Calculated properties

## AuZr4C2S (P-6m2, hexagonal)
r²SCAN results
reflectance (450 nm): 40 %
reflectance (550 nm): 40 %
reflectance (633 nm): 46 %
reflectance (650 nm): 48 %

## SbS2 (C2/m, monoclinic)
r²SCAN+rVV10 results
mean electron mass: 0.38 m_e

## PtTi6C4 (Cmcm, orthorhombic)
r²SCAN results
states at the Fermi level: 0.33 per eV per atom

## MnGdCsTe3 (Cmcm, orthorhombic)
r²SCAN+rVV10 results
electron density of states mass: 4.8 m_e
effective density of conduction states at 300 K: 2.6e+20 per cm³
distance to the next conduction band of its spin: 0.01 eV
hole mass: 1.1 m_e
hole density of states mass: 1.5 m_e
effective density of valence states at 300 K: 4.5e+19 per cm³

## CeTlS2 (R-3m, rhombohedral)
r²SCAN+rVV10 results
field gradient Vzz (Tl): -5.71 ×10²¹ V/m²
field gradient's asymmetry (Tl): 0.00
field gradient Vzz (S): 1.25 ×10²¹ V/m²
field gradient's asymmetry (S): 0.00
quadrupole coupling size (S): 2.09 MHz
highest NQR line (S): 1.05 MHz

## Cu2PdMn (Pmmn, orthorhombic)
r²SCAN results
electrons per atom (filled shells, Mn 3d): 5.5
band centre from the Fermi level (filled shells, Mn 3d): -3.23 eV
electrons per atom (filled shells, Pd 4d): 9.5
band centre from the Fermi level (filled shells, Pd 4d): -3.40 eV
electrons per atom (filled shells, Cu 3d): 9.8
band centre from the Fermi level (filled shells, Cu 3d): -2.91 eV

## ZnRh5Zr2B2 (P4/mbm, tetragonal)
r²SCAN results
unscreened plasma energy of free electrons: 3.04 eV
least unscreened plasma energy over polarisations: 1.13 eV
lowest plasmon: 13.78 eV
sunlight absorbed by an opaque piece: 44 %
daylight through a 10 nm film: 23 %
width of hyperbolic range: 0.18 eV

## NiTa2Ge (P21/m, monoclinic)
r²SCAN results
mean interband ε2 from 800 to 2500 nm: 32